| compound | case | theory | remark | net W growth per cycle (200 °C) [atoms/nm²] |
|---|---|---|---|---|
| thermal ALD of W on W(110) from WOF4, then (CH3)3CNH2 | doses: 10 Pa for 2 s then 100 Pa for 10 s, with 5 s purges | a mean-field microkinetic model on r2SCAN+rVV10//rev-vdW-DF2 (worse than guessing on published processes) | this model missed its lab check; saturation is unsure, as dense layers rebuild the surface; no growth of W; that may be false, as this functional puts deposition too far uphill; the outcome rests on a by-product's vapour pressure, which is very unsure | 0.00 |